First-principles data

Within r2SCAN+rVV10, Hg4TeS3 [Pmn21, #31] is found to have an average on-site harmonic force constant for mercury of 65 N/m, an average on-site harmonic force constant for tellurium of 110 N/m and an average on-site harmonic force constant for sulfur of 108 N/m.

Within DFT-r2SCAN, orthorhombic BaSi2 (temperature: 300 K) is found to have a lattice thermal conductivity κL of 1.4 W/(m K), a monoisotopic lattice thermal conductivity of 1.4 W/(m K), a lattice thermal conductivity including grain-boundary scattering (100 nm grains) of 0.98 W/(m K), a thermal diffusivity of the lattice of 1.1 mm²/s, a CV of 1.28 MJ/(m³ K) and an anharmonic phonon line width in % of frequency (heat-capacity-weighted average) of 2.3. Experimentally, BaSi2 (Pnma) has a thermal conductivity of 1.55 W/(m K) (293 K, approximate).